DFT results

According to HSE06, a neutral Au-on-Ag antisite (next to 6 Ag and 6 In) in Au3Ag5In4 (space group P3m1) (48-atom cell) has a density of states within about 0.4 eV of the Fermi level of 0.248 states/eV per atom.
At the r2SCAN level, the TiNb4Mo5(101) surface (space group P4/mmm, tetragonal) (12.5 Å thick) shows a surface energy of 2.96 J/m2.
At the r2SCAN level, a C atom occupying a Si lattice site (CSi) in hexagonal pentatitanium trisilicide (sublattice concentration 1/12) shows a substitution energy of 1.84 eV.
At the HSE06+D3(BJ) level, Nb substituting for Hf in Hf3TiS8 (space group R-3m) (1 in 12) shows a theoretical widest gap near the Fermi level of 0.844 eV and a theoretical gap between filled and empty levels of 0.000 eV.
According to HSE06, the HfNiP(010) surface (space group Pnma, orthorhombic) (5.5 Å thick) (remark: doubtful: it includes the strain energy of another functional's geometry) has a surface energy of 2.22 J/m2.
At the r2SCAN level, the LuPdAl(10-10) surface (space group P-62m, hexagonal) (18.6 Å thick) shows a theoretical band gap of 0.00 eV.
At the SOGGA level, an atomically thin sheet of chromium trichloride (CrCl3) shows a mean in-plane Young's modulus of the sheet of 36.02 N/m and a largest spin moment on one atom of 2.832 μB.
According to TASK, indium orthotantalate (InTaO4) (space group Pnc2, orthorhombic) has a theoretical widest gap near the Fermi level of 4.850 eV and a theoretical gap between filled and empty levels of 4.850 eV.